LAK run on CePO4 (space group P21/c) finished: Ce spin magnetic moment ms = 0.96 Bohr magnetons